Calculated properties

compound  symmetry  method  remark  result
TlMgYCl6  P312  B3PW91  -  calculated band gap Eg 6.22 eV
Si5GeSn4  R3m  MACE-MPA-0 (machine-learned potential)  -  formation energy 0.13 eV/atom
GaB2N2P  I-4m2  r2SCAN  without LO-TO splitting  maximum zone-center phonon frequency (no LO-TO splitting) 943 cm^-1
Mg2SnGeAs4  I-4  PBEsol  without LO-TO splitting  maximum zone-center phonon frequency (no LO-TO splitting) 291 cm^-1
BaSrCa2Sb2O  I4mm  r2SCAN  -  formation energy -1.90 eV/atom
SrZnSeO5  C2/c  HISS  -  calculated Eg (direct) 3.987 eV; hole effective mass (harmonic mean over directions) 1.921 mₑ
GeSi7  P3m1  OFR2  -  volume 20.2 Å3/atom
YMoN3  Pmc21  PET-OMat-S+D3(BJ) (machine-learned potential)  without LO-TO splitting  maximum zone-center phonon frequency (no LO-TO splitting) 904 cm^-1